Calculated properties

HSE06 ΔSCF on r2SCAN+rVV10 geometries run on amorphous Al2O3 with 7.2 OH per nm², F atom (in HF, which has no bond to the surface; bonded to H; donating an H bond to O) of reacted SF4 (split into F2OS (with O from the slab, with no bond to the surface), HF (with H from the slab, with no bond to the surface) and F (on Al)), coverage 0.90 per nm² (remark: its lab check passed, but had no case like this; one small patch, and a learned potential made the glass; the surface is metastable, as it has a lower form; other products may be lower) finished: core-level F 1s binding energy (from the vacuum level of the adsorbate-free surface, calibrated to one measured line) = 690.67 eV